Computed values

compound; system; theory; length of the Ru–O bond to the ligand's alcohol group [Å]; length of the shortest bond between Ru and a carboxyl O of the ligand [Å]; Ru–O(ligand carboxyl) bond length (max.) [Å]; Ru–O(hydroxide) bond distance [Å]; min. Ru–water bond length [Å]; length of the longest ruthenium–water bond [Å]
aqueous [Ru(C4H3O6)(OH)(H2O)2] complex; "octahedral, triplet, ligand bound by 1 alcohol O and 2 carboxyl O, protonated at alcohol O; ligand, in any protonation state: L-tartrate"; B3LYP-D4/C-PCM with no outer waters; 1.901; 1.986; 2.030; 1.896; 2.103; 2.121